Calculated properties

Compound  Space group  Case  Method  Remark  ΔE_sub [eV]
orthorhombic SiGe  Cmc2_1  Sb dopant on a Ge site (next to 3 Ge and 1 Si), site fraction 1/18  PET-MAD-S 1.6 (machine-learned potential)  -  0.45
orthorhombic Pt3AgCu2Al2  Pmmm  Pd dopant on a Cu site, site fraction 1/8  HSE06  -  -0.43
TaSi2  P3212  Li substituting for Ta, 1 in 9  PBEsol  -  2.25
rhombohedral RbScTl2Cl6  R3  Co dopant on a Tl site (site 1 of 2), site fraction 1/6  BLYP  doubtful: it includes the strain energy of another functional's geometry  3.33